When RuOF4(a) + AlH3(a) → AlH3F(a) + RuOF3(a) on a Ru(0001) surface is calculated with optB88-vdW//rev-vdW-DF2 (remark: the same calculation in rev-vdW-DF2 missed its lab check), the reaction barrier referenced to the separately adsorbed reactants is 0.15 eV. When SiGe:In (F-43m, N_In = 7.3×10²⁰ cm⁻³, 3.12% of Si sites) (atomically ordered alloy, neutral dopants on a regular lattice, r2SCAN cell of the dopant-free crystal, SOC off) is calculated with LAK on r²SCAN geometries (remark: not checked against measurements), the relative band velocity at E_F (doped/undoped, with the dopant-array band-folding correction) is 0.96, the Fermi-surface spectral weight of the unfolded band is 74 %, the fraction of the band's weight on indium at the Fermi surface is 8.4 % and the replaced-atom character of the undoped band at the Fermi surface is 1.3 %.